r2SCAN run on Ca₂Os₂Ge₂C (C2/m, monoclinic), shear strain of +3.6% between the [010] and [001] directions finished: density of states within about 0.2 eV of the Fermi energy = 0.323 states/eV per atom, strain energy = 4.018 meV/atom, τ = 1.968 GPa
SevenNet-l3i5+D3(BJ) (machine-learned potential) run on Rb₂TlPO₄ (I-42m, tetragonal) finished: wavenumber of the lowest-lying optical phonon at the Brillouin zone centre (negative if imaginary) = -60.92 cm⁻¹
r²SCAN+D3(BJ) run on In₂TeS₄ (C2/m, monoclinic) finished: hole conductivity effective mass (directional harmonic mean) = 0.722 m₀
PBEsol+D3(BJ) run on BeZnSe₂ (Pmc2₁, orthorhombic) (remark: doubtful: it includes the strain energy of another functional's geometry) finished: relative energy vs. the Pmn21 polymorph = 6.14 meV/atom
PBEsol run on MgCdZn₃Se₅ (R3m, rhombohedral) (remark: doubtful) finished: total (electronic + ionic) dielectric constant = 9.9
rigid-ion Morse (force field) run on Mg₃ZnSi₂O₈ (Cm, monoclinic), uniaxially strained by +1% along [001] finished: wavenumber of the lowest-lying optical phonon at the Brillouin zone centre (negative if imaginary) = 69.53 cm⁻¹
PET-OMAD-S (machine-learned potential) run on SrPtZn₂Si (I4mm, tetragonal) finished: C44 = 35.73 GPa, Poisson's ratio (Hill) = 0.321, polycrystalline longitudinal elastic wave velocity vl = 4.060 km s⁻¹, aggregate shear-wave velocity VS = 2.085 km s⁻¹, ΘD (elastic) = 261.1 K
r2SCAN run on SnSiC (P-3m1, trigonal), +3% strain along [1-100], no Poisson relaxation finished: wavenumber of the lowest-lying optical phonon at the Brillouin zone centre (negative if imaginary) = 77.81 cm⁻¹